DFT results

Task: estimate the DFT-PBEsol result for a (010) thin film of iron cobalt silicide (FeCoSi) (thickness ≈ 7 Å, Hf substituted for the outermost Co).
Answer: computed band gap 0.00 eV

Q: What does DFT-PBEsol give for monoclinic vanadium palladium telluride (VPdTe<sub>4</sub>) (space group Cm)?
A: The near-Fermi-level density of states (DOS, window half-width ≈ 0.2 eV) is 0.839 states/eV per atom and the largest on-site spin moment is 0.000 μB.